At the DD-RSH-CAM level, Hf_Mg in normal spinel MgAl2O4 shows a d_min(Hf–O), q = -1 of 1.97 Å, an off-center displacement of Hf (charge state -1) of 0.20 Å, a d_min(Hf–O), q = -2 of 1.98 Å and an off-center displacement of Hf (charge state -2) of 0.41 Å. At the rev-vdW-DF2 level, the reaction TiCpCl3* → TiCpCl2* + Cl* on Si-terminated C54-TiSi2(111) precovered with 3.7 N(CH3)2 per nm² (1.36 nm² cell) (remark: this method missed its lab check on clean surfaces' barriers; the layer rearranges into a higher form than its reference, and a lower one may exist) shows an activation energy from the adsorbed reactant of 1.27 eV and a transition-state energy referenced to the vapour-phase reactant of 0.64 eV. According to PBEsol on HSE06 geometries, the Sn_Ga–Li_Zn pair in monoclinic InGaZnO4 (space group P2/m, No. 10) (Ga and Zn ordered in rows, charge +1, spin 1/2, about C1 symmetry) has a net spin magnetization summed over all Ga sites of -0.01 electrons, a net spin magnetization summed over all In sites of 0.00 electrons, a net spin magnetization summed over all Li sites of 0.00 electrons, a net spin magnetization summed over all O sites of 0.94 electrons, a net spin magnetization summed over all Sn sites of 0.00 electrons and a net spin magnetization summed over all Zn sites of 0.07 electrons. According to r2SCAN with half a core hole, an O atom (neighbours Ga at 1.95 Å (which has 4 O), Ga at 1.95 Å (4 O), Ga at 1.97 Å (3 O), Zn at 2.20 Å (4 O); 2.59 Å from the defect) at an O vacancy (charge 0; the missing O was bonded to 2 Ga and 2 Zn; nearest metals Ga at 1.6 Å, Ga at 1.7 Å, Zn at 2.6 Å, Zn at 2.8 Å and Zn at 3.3 Å) in gallium zinc oxide (amorphous, 1 Ga per 2 Zn) (1 eV broadening, energy scale calibrated to ZnO's measured peak) (remark: such values missed their lab check; a learned potential made the glass; includes a lasting rearrangement of the glass) has a X-ray absorption onset E_onset at the O K edge (0.25 Mb criterion) of 533.29 eV, an O K-edge absorption centroid position in the 528–548 eV window of 538.80 eV and a photon energy hν of the single maximum in the O K-edge photoabsorption cross-section of 536.1 eV. At the r2SCAN molecular dynamics level, one impact of a neutral 35 eV Ar atom on amorphous Al2O3 with fluorine, reconstructed (incident along the normal, on a line that passes 1.32 Å from F 0.7 Å above the top and 1.45 Å from Al 0.5 Å below the top, slab at 0 K, depths below the host's highest atom, negative above it) (remark: one trajectory, not a mean; a learned potential made the glass) shows a kinetic energy of the substrate at t = 1 fs of 0.00 eV, a kinetic energy of the substrate at t = 6 fs of 0.00 eV, a kinetic energy of the substrate at t = 11 fs of 0.03 eV, a kinetic energy of the substrate at t = 16.1 fs of 0.76 eV, a kinetic energy of the substrate at t = 21.4 fs of 4.51 eV and a kinetic energy of the substrate at t = 27.1 fs of 7.31 eV. At the DD-PBE0 on HSE06 geometries level, the V_N–Ge_Al pair in 2H-AlN (charge +1, spin 1/2, about Cs symmetry, nucleus: Al with 3 N at 1.86 to 1.89 Å, 3.11 Å from the atom with the most spin, mean of 2 alike) (remark: the isotropic part lacks core polarization) shows an isotropic component of the aluminum-27 hyperfine interaction of 110 MHz and a ²⁷Al dipolar hyperfine coupling b (A∥ = a_iso + 2b) of 9.97 MHz. According to r2SCAN+rVV10//rev-vdW-DF2, adsorbed HF on θ-CuAl2(101) with mixed Al/Cu termination (remark: the same calculation in rev-vdW-DF2 missed its lab check) has an adsorbate binding energy (negative = attractive) of -0.27 eV. At the transition-state theory on r2SCAN+rVV10 with PBEsol's prefactor level, a lone Cr adatom at a square-microfaceted A step on Ru(0001) (remark: this method missed its lab check on barriers; functionals disagree on its spin; the slab's magnetism may be an artefact; the prefactor is assumed, and may be tenfold off) shows a step-edge exchange rate per path for adatom descent at 25 °C of 19 s⁻¹, a step-edge exchange rate per path for adatom descent at 100 °C of 4400 s⁻¹, a step-edge exchange rate per path for adatom descent at 250 °C of 2.1e+06 s⁻¹ and a step-edge exchange rate per path for adatom descent at 400 °C of 6.6e+07 s⁻¹. According to r²SCAN, Se_O in monoclinic Ga2O3 (on the O site with 3 Ga neighbours at a mean 1.91 Å, net spin 0 μB at charge +2 and 1 μB at charge +1) (remark: a lower electronic state was found; one charge is never the lowest (negative U); one vibration describes it poorly; the host also self-traps holes; such barriers missed their lab check, and real ones can be far lower) has a height of the crossing point above the initial-state minimum in the configuration coordinate diagram, hole capture at q = +1 of 0.23 eV. According to r²SCAN, the S_C–B_Si pair in 4H-SiC (4H polytype, charge 0, C3v symmetry, atom: the defect's B, with 3 C and 1 S as neighbours) has a maximum eigenvalue of the atom's 3×3 on-site Hessian block (all other atoms frozen) of 18.8 eV/Å², an on-site IFC (intermediate axis, other atoms fixed) of 18.5 eV/Å² and a minimum principal value of the onsite force-constant tensor Φii (all other atoms clamped) of 12.3 eV/Å². According to DD-PBE0 on HSE06 geometries, the Ta_Hf–Ba_Hf pair in baddeleyite-type HfO2 (charge 0, spin 1/2, about C1 symmetry, nucleus: Hf with 7 O at 2.03 to 2.23 Å, 2.16 Å from the atom with the most spin) (remark: this charge is never the stable one; the isotropic part lacks core polarization) has a ¹⁷⁷Hf isotropic hyperfine parameter a_iso of -9.49 MHz and an axial part (A∥ − A_iso)/2 of the ¹⁷⁷Hf hyperfine tensor of -0.52 MHz. According to LAK on r2SCAN geometries, an In atom (bonded to 5 O; 3.94 Å from the defect) at an O vacancy holding two H (charge +2; as one H on metal and a hydroxyl; the missing O was bonded to 3 In; nearest metals In at 1.9 Å, In at 2.2 Å, In at 2.7 Å, In at 3.1 Å and In at 3.3 Å) in indium zinc oxide (amorphous, 5 In per 1 Zn) (remark: such values missed their lab check, which had only other elements; a learned potential made the glass) has a ¹¹⁵In C_Q of -187 MHz.